First-principles data

r2SCAN ΔSCF gives palladium on a lattice site (Pd_Si) in Si (charge 0, atom: Si with 3 Si at 2.36 to 2.38 Å and 1 Pd at 2.37 Å, 2.4 Å from the defect) (remark: such values missed their lab check; the ground state's spin is unsure; one k-point can split like atoms by about 0.3 eV; the frozen core may make Si's shifts 10 to 20% too large) an initial-state contribution to the Si 2p core-level shift relative to the perfect crystal of 0.38 eV.

PBEsol ΔSCF on HSE06 geometries gives a Si atom (bonded to 4 N at 1.67 to 1.86 Å; 1.7 Å from the defect's centre; 1.5 Å into the amorphous Si3N4 from the interface) at an N dangling bond (backed by two Si) (charge 0; spin moment 1 μB; 0.8 Å into the amorphous Si3N4 from the interface) in a stack of Si3N4/Si(111) (remark: atoms' shifts narrowly missed their lab check; one small model of the interface; not converged with the cell's size; the frozen core made Si's shifts 12% too large in test molecules) a Si 2p core-level shift in the initial-state approximation, with respect to the same atom in the absence of the defect of -0.54 eV.